First-principles data

According to GFN1-xTB (tight binding), HgCu2Br3I (space group P1) has an average electron effective mass of 0.31 m0.